Within r²SCAN, an H atom (neighbours Ga at 1.63 Å (which has 3 O), Zn at 1.83 Å (4 O); nearest O at 2.58 and 2.66 Å) at an O vacancy holding two H (charge +2; as one H on metal and a hydroxyl; the missing O was bonded to 1 In, 1 Ga and 1 Zn; nearest metals Zn at 1.9 Å, Ga at 2.0 Å, In at 2.5 Å, Ga at 2.7 Å and Ga at 3.1 Å) in amorphous InGaZnO4 (remark: such values missed their lab check, which had only other elements; a learned potential made the glass) is found to have a quadrupole coupling C_Q of ²H of 0.055 MHz and a field-gradient asymmetry η of 0.53.
A surface N atom (bonded to H and Si, and to Si of the adsorbate; level with the adsorbate-free surface's top heavy atom) beside the adsorbed product of the step N-H* + N-SiCl3* → (N)2SiCl2* + HCl (earlier: SiCl4 binds at N-H and loses Cl as HCl) on β-Si3N4(0001) surface with 6.0 NH2 and 6.0 NH groups per nm² (adsorbate coverage of 0.67 per nm²) was studied in r²SCAN+rVV10 (remark: the product may have lower forms), where its bond length N-H equals 1.01 Å, its bond length N-Si equals 1.72 Å and its bond length N-Si (to the adsorbate) equals 1.67 Å.
Within rev-vdW-DF2, Al(C2H5)2F* → Al(C2H5)2* + F* on Al/Ni-terminated NiAl(110) (remark: this method missed its lab check; the top lies below the separated reactants or products) is found to have an activation barrier from the adsorbed reactant of 0.50 eV and an energy of the transition state relative to the gas-phase reactant of -0.98 eV.
Within RPBE-D3//r²SCAN+rVV10, MoO2Cl2 on am-HfO2 with a surface OH concentration of 6.7×10¹⁴ cm⁻² (intact molecule, surface coverage 0.84 nm^-2) (remark: not checked against measurements; one small patch, and a learned potential made the glass) is found to have an adsorption energy (negative if bound) of -1.18 eV.
Cu3 cluster adsorbed on clean AlN(10-10) (most stable configuration found, no reaction with the surface) was studied in r²SCAN+rVV10 (remark: this method missed its lab check), where its binding energy per atom against isolated adatoms (positive if bound) equals 0.58 eV, its energy to detach one atom as an isolated adatom equals 0.94 eV, its energy per atom relative to the bulk metal equals 1.06 eV and its binding energy per atom against free atoms (positive if bound) equals 3.08 eV.
Within ωB97X-D3(BJ), gaseous WO2Et2 (name: diethyldioxotungsten) is found to have a W-O distance (center to ligand) of 1.701 Å, a W-C distance (center to ligand) of 2.108 Å, a C-W-C angle of 111 degrees, a smallest C-W-O angle of 108 degrees, a largest C-W-O angle of 110 degrees and a O-W-O angle of 111 degrees.
*CHCHCHCHCCHO → *CCHCHCHCCHO + *H over Ir(211) was studied in rev-vdW-DF2 (remark: not checked against measurements), where its reaction energy (each species adsorbed separately) equals 0.09 eV.
Within HSE06 on r²SCAN geometries, an O atom (bonded to 4 In at 2.13 to 2.22 Å) in amorphous oxide with a metal composition of In:Ga:Zn = 2:1:1 (undefected host, quenched structure no. 4) (remark: such values missed their lab check; a learned potential made the glass) is found to have a quadrupole coupling C_Q of ¹⁷O of 1.47 MHz.